Simulation summary

## amorphous InGaZnO4 (cooled at 270 K/ps), Zn atom (bonded to 4 O at 1.89 to 2.15 Å), defect-free, quenched sample 6
r2SCAN results
remark: such values missed their lab check; a learned potential made the glass
quadrupole coupling C_Q of ⁶⁷Zn: -29.4 MHz
field-gradient asymmetry η: 0.81